First-principles data

* Co2NiAl (P4/mmm), at 3 GPa: GGA-PBEsol N(E) within ~0.2 eV of E_F 1.221 states/eV per atom, Fermi velocity averaged over the Fermi surface 1.860 10⁵ m/s, near-E_F spin polarization -70.59 %, highest spin magnetic moment among all atomic sites 1.303 Bohr magnetons
* Ga3PSb2 (P3m1): HSE N(E) within ~0.2 eV of E_F 0.018 states/eV per atom
* AgCu2Al (P4/mmm): PBEsol+SOC N(E) within ~0.2 eV of E_F 0.275 states/eV per atom, Fermi velocity averaged over the Fermi surface 10.59 10⁵ m/s
* Pb2In2STe4 (P-3m1): rev-vdW-DF2 N(E) within ~0.2 eV of E_F 0.086 states/eV per atom
* beta-tungsten monoboride, ε_[001] = -0.5%, uniaxial: TM N(E) within ~0.2 eV of E_F 0.399 states/eV per atom, Fermi velocity averaged over the Fermi surface 6.669 10⁵ m/s, strain energy per atom 0.341 meV/atom, tension-positive uniaxial stress -2.093 GPa
* ordered Sn0.375Ge0.625 (R3m): optB86b-vdW N(E) within ~0.2 eV of E_F 0.114 states/eV per atom
* ScAg2Ga2 (I4/mmm): HSE12s N(E) within ~0.2 eV of E_F 0.501 states/eV per atom
* MgLaAg2Hg2 (P-3m1): WC N(E) within ~0.2 eV of E_F 0.646 states/eV per atom
* Sn2SiGe3 (P3m1): GGA-PBEsol N(E) within ~0.2 eV of E_F 0.063 states/eV per atom
* ScAgZn2 (Fm-3m): HSE N(E) within ~0.2 eV of E_F 0.317 states/eV per atom, Fermi velocity averaged over the Fermi surface 7.029 10⁵ m/s
* RuCoPbO6 (P312), 6 GPa: LDA+U N(E) within ~0.2 eV of E_F 0.602 states/eV per atom, near-E_F spin polarization 24.15 %, highest spin magnetic moment among all atomic sites 0.633 Bohr magnetons
* Ta3Pt4 (I4/mmm): HISS N(E) within ~0.2 eV of E_F 0.309 states/eV per atom
* vanadium diantimonide (I4/mcm), (110) in-plane biaxial strain of -3%, no out-of-plane cell relaxation: GGA-PBEsol N(E) within ~0.2 eV of E_F 0.751 states/eV per atom, strain energy per atom 32.86 meV/atom, half-trace of the in-plane stress tensor (compression negative) -9.829 GPa
* La3Ga2 (I4/mmm), +3% biaxial strain in the (001) plane, other dimensions held: GGA-PBEsol N(E) within ~0.2 eV of E_F 1.210 states/eV per atom, strain energy per atom 14.54 meV/atom, half-trace of the in-plane stress tensor (compression negative) 2.692 GPa
* Mo2Si (P-3m1): HSE N(E) within ~0.2 eV of E_F 0.507 states/eV per atom, Fermi velocity averaged over the Fermi surface 6.459 10⁵ m/s
* L12 TiPd3, (001) biaxial strain, ε = -2%: HSE N(E) within ~0.2 eV of E_F 0.270 states/eV per atom, Fermi velocity averaged over the Fermi surface 3.390 10⁵ m/s, strain energy per atom 11.50 meV/atom, half-trace of the in-plane stress tensor (compression negative) -6.604 GPa
* TiIr2Au (P4/mmm): optB88-vdW N(E) within ~0.2 eV of E_F 0.673 states/eV per atom, Fermi velocity averaged over the Fermi surface 3.649 10⁵ m/s
* YCo2Zn (R3m): WC N(E) within ~0.2 eV of E_F 1.027 states/eV per atom, Fermi velocity averaged over the Fermi surface 2.286 10⁵ m/s, near-E_F spin polarization -35.65 %, highest spin magnetic moment among all atomic sites 1.229 Bohr magnetons
* MgTiCuZn (F-43m), (110) in-plane biaxial strain of +3%, no out-of-plane cell relaxation: OFR2 N(E) within ~0.2 eV of E_F 0.546 states/eV per atom, Fermi velocity averaged over the Fermi surface 4.063 10⁵ m/s
* RuPtAgAl3 (Amm2), fixed RuPtCuAl3 cell: BEEF-vdW N(E) within ~0.2 eV of E_F 0.469 states/eV per atom
* Ti2Mo2C3 (C2/m), on the lattice of Ti2Cr2C3: optB86b-vdW N(E) within ~0.2 eV of E_F 0.378 states/eV per atom
* PdAuSb2 (P-3m1): AM05 N(E) within ~0.2 eV of E_F 0.397 states/eV per atom, Fermi velocity averaged over the Fermi surface 7.481 10⁵ m/s
* Pd2AuZn3 (P4/mmm), 5 GPa: LAK N(E) within ~0.2 eV of E_F 0.297 states/eV per atom
* Cu2Si (P-62m): GGA-PBEsol N(E) within ~0.2 eV of E_F 0.214 states/eV per atom, arithmetic mean of the Voigt and Reuss shear moduli 35.58 GPa, isotropic Young's modulus in the Voigt–Reuss–Hill (VRH) scheme 99.13 GPa, C11 253.4 GPa, C12 138.3 GPa, C13 101.3 GPa